formula; space group; theory; calculated band-gap energy [eV]
La9Ta2PoO21; C2/m; r²SCANh; 1.9
Ca4TiN4; P-1, no. 2; r²SCAN; 1.9